Calculations on the initial uptake of tricarbonyl(trimethylenemethane)ruthenium after the inhibitor aniline (100 Pa; a full layer wherever it stays) on adsorbate-free Ru(0001) versus β-phase Si₃N₄(0001) with coverages of 6.0 OH nm⁻² and 6.0 NH nm⁻² (precursor pressure of 10 Pa) with transition-state theory on rev-vdW-DF2//r2SCAN+rVV10 (no better than guessing on published processes) (remark: this method missed its lab check on sticking probabilities; first steps on ideal surfaces, not a film's selectivity; the limits are for a further step that takes 1 s or no time; the slab has a lower form; this approach missed its lab check on selectivity; uptake on Ru(0001) may be too high; uptake on hydroxylated Si3N4 may be too low) yield a lower limit of log10 of the uptake rate on Ru(0001) over that on hydroxylated Si3N4 (250 °C) of 13.0, a lower limit of log10 of the uptake rate on Ru(0001) over that on hydroxylated Si3N4 (350 °C) of 11.6, a upper limit of log10 of the uptake rate on Ru(0001) over that on hydroxylated Si3N4 (250 °C) of 15.4 and a upper limit of log10 of the uptake rate on Ru(0001) over that on hydroxylated Si3N4 (350 °C) of 14.6.